DFT results

hydroxylated MgO(111) (13.1 bridging OH/nm²), surface Mg atom (bonded to 5 O, and to F of the adsorbate; 1.1 Å below the adsorbate-free surface's top heavy atom; Mg-O 2.01 to 2.12 Å, Mg-adsorbate F 1.98 Å; one of 2 alike) beside reacted WF6 (split into F5OW (with O from the slab, with no bond to the surface) and F (on Mg)), θ = 1.09 nm⁻² / r2SCAN ΔSCF on r2SCAN+rVV10 geometries (remark: its lab check passed, but had no case like this; other products may be lower) / Mg 2p3/2 binding energy shift relative to the substrate peak 0.05 eV / initial-state contribution to the Mg 2p3/2 core-level shift relative to the substrate peak -0.15 eV / Mg 2p3/2 XPS shift due to final-state effects, measured from the substrate's own peak 0.20 eV